Calculated properties

TASK gives a Si dangling bond (backed by two Si and one Ge, a centre of the Pb family) with N in place of the Si near the interface of SiO₂ on Si₀.₅Ge₀.₅(001) pseudomorphic to Si (z = 0.9 Å into Si₀.₅Ge₀.₅, with z = 0 at interface 1) (remark: one site in one model; one charge is only metastable; the same calculation in HSE06 missed its lab check) a thermodynamic charge transition level ε(0/-1) referenced to the Si₀.₅Ge₀.₅ valence band maximum of 1.09 eV, a thermodynamic charge transition level ε(0/-2) referenced to the Si₀.₅Ge₀.₅ valence band maximum of 1.00 eV and a thermodynamic charge transition level ε(-1/-2) referenced to the Si₀.₅Ge₀.₅ valence band maximum of 0.91 eV.